Simulation summary

At the HSE06+D3 level, gallium(II) sulfide (R3m) shows a calculated smallest direct band-gap energy Eg,dir of 2.71 eV, a ρ_calc of 4.06 g/cc and an energy above the lowest-energy combination of other phases of -86 meV per atom. As measured, GaS (hexagonal (lamellar), P63/mmc) has a density of 3.86 g/cm³. As measured, GaS (hexagonal layered, P63/mmc) has a smallest direct gap of 3.1 eV.
At the DFT-HSE06 level, rocksalt barium oxide (Fm-3m) shows a calculated smallest direct band-gap energy Eg,dir of 3.32 eV. Experimentally, it has a smallest direct gap of 3.98 eV (NaCl type, single crystal, 2 K, direct gap at X point).